Task: estimate the r2SCAN+rVV10 with HSE06 band edges result for the NaN3(11-20) [R-3m]/WS2(0001) [P63/mmc] interface.
Answer: VBM of NaN3 relative to WS2 -0.266 eV and CBM of NaN3 relative to WS2 3.47 eV

Task: estimate the r2SCAN+rVV10 result for a film of Y2C(0001) [R-3m] on PtSe2(0001) [P-3m1], coincidence cell 2.
Answer: W_sep 2.20 J/m^2, closest atomic contact across the interface 2.71 Å and contact potential difference (CPD) -0.903 eV

Q: What does r2SCAN+rVV10 with HSE06 band edges give for the BaTe(100) [Fm-3m]/InP(110) [F-43m] interface?
A: The VBM of BaTe relative to InP is -0.0173 eV and the CBM of BaTe relative to InP is 0.644 eV.

Task: estimate the r2SCAN+rVV10 result for Ru(0001) on ZrN(001) (rock salt structure).
Answer: W_sep 3.41 J/m^2, work of adhesion (capped at twice the metal surface energy) 3.41 J/m^2, equilibrium wetting angle θeq 87.0 ° and separation between the metal and substrate slabs 2.37 Å

Task: estimate the DFT (r2SCAN) result for ZrGe2N4 (P-3m1).
Answer: shear modulus μ 79 GPa and Young's modulus (Y) 188 GPa

Task: estimate the r2SCAN+rVV10 with HSE06 band edges result for Fm-3m CaF2(110) on C2/m AlNbO4(20-1).
Answer: VBM of CaF2 relative to AlNbO4 -3.31 eV and CBM of CaF2 relative to AlNbO4 1.07 eV

Q: What does DFT-LDA give for Ni2CoHoB2(041) (Cmmm) (no spin)?
A: The surface formation energy is 2.4 J/m^2.

Task: estimate the r2SCAN+rVV10 result for a film of Ag(111) [Fm-3m] on GaN(11-20) [P63mc] (remark: this method failed a lab check: work of separation).
Answer: W_sep 1.28 J/m^2

Q: What does DFT (r2SCAN) give for Co3Fe4B2 (P4/mmm)?
A: The K0 is 207 GPa.

Task: estimate the HSE06+SOC result for Ge/GaAs0.75Sb0.25 on In0.25Ga0.75As(110) (remark: this method failed a lab check: barrier for electrons).
Answer: CBM of GaAs0.75Sb0.25 relative to Ge 0.142 eV

Q: What does DFT (r2SCAN) give for Ti2PtBe2 (P4/mbm)?
A: The atomic volume is 13 Å3/atom.

Q: What does DFT (r2SCAN) give for Zr3P(101) (Pnma)?
A: The surface formation energy is 1.9 J/m^2.

Task: estimate the r2SCAN+rVV10 result for Fm-3m Ar(100) on P41212 MgAs4(100).
Answer: W_sep 0.0728 J/m^2, closest atomic contact across the interface 3.37 Å and interface dipole potential step ΔV -0.272 eV

Q: What does r2SCAN+rVV10 with HSE06 band edges give for I-42d CuBSe2(110) on P2/c MgWO4(110)?
A: The VBM of CuBSe2 relative to MgWO4 is 3.94 eV and the CBM of CuBSe2 relative to MgWO4 is 1.48 eV.

Task: estimate the r2SCAN+rVV10 result for a film of NaCl(100) [Fm-3m] on HfO2(110) [Fm-3m].
Answer: W_sep 0.677 J/m^2, closest atomic contact across the interface 2.20 Å and interface dipole potential step ΔV -0.322 eV

Q: What does r2SCAN+rVV10 give for monolayer Sb2Te3 on Ta(111) (remark: the sheet didn't stay whole)?
A: The work of separation without relaxation is 4.95 J/m^2, the sheet-to-surface distance is 1.33 Å, the work function Φ of the contact is 3.91 eV and the shift of the vacuum level caused by the 2D overlayer is 0.741 eV.

Task: estimate the r2SCAN+rVV10 with HSE06 band edges result for the SrF2(110) [Fm-3m]/ZnGa2Te4(001) [I-4] interface, coincidence cell 2.
Answer: VBM of SrF2 relative to ZnGa2Te4 -5.71 eV and CBM of SrF2 relative to ZnGa2Te4 1.82 eV

Task: estimate the r2SCAN+rVV10 result for a film of Au(111) [Fm-3m] on C(111) [Fd-3m].
Answer: closest atomic contact across the interface 2.24 Å and interface dipole potential step ΔV 0.137 eV

Task: estimate the r2SCAN+rVV10 with HSE06 band edges result for Pm-3m BaSnO3(100) on Pm-3m BaZrO3(110), fit 3.
Answer: VBM of BaSnO3 relative to BaZrO3 -0.241 eV and CBM of BaSnO3 relative to BaZrO3 -2.34 eV

Q: What does r2SCAN+rVV10 with HSE06 band edges give for a PdCoO2(01-12) [R-3m]/ZnS(110) [F-43m] stack, coincidence cell 3 (remark: this method failed a lab check: a barrier's change between two metals on one substrate)?
A: The n-SBH is 1.74 eV and the p-SBH is 1.66 eV.

Q: What does r2SCAN+rVV10 with HSE06 band edges give for a TiW(110) [Fd-3m] [bcc (110)]/ZnF2(100) [P42/mnm] stack (remark: this method failed a lab check: a barrier's change between two metals on one substrate)?
A: The n-SBH is 1.26 eV and the p-SBH is 4.89 eV.

Q: What does r2SCAN+rVV10 give for a film of MoS2(0001) [P63/mmc] on Al2O3(0001) [R-3c], coincidence cell 2?
A: The W_sep is 0.472 J/m^2, the closest atomic contact across the interface is 2.68 Å and the interface dipole potential step ΔV is -0.386 eV.

Q: What does r2SCAN+rVV10 with HSE06 band edges give for Im-3m Fe(100) on P42/mnm MgSb2O6(001) (remark: this method failed a lab check: a barrier's change between two metals on one substrate)?
A: The n-SBH is 0.488 eV and the p-SBH is 2.78 eV.

Q: What does r2SCAN+rVV10 give for a film of NbGe2(10-10) [P6222] on CaS(100) [Fm-3m] (remark: this method failed a lab check: work of separation)?
A: The W_sep is 0.980 J/m^2.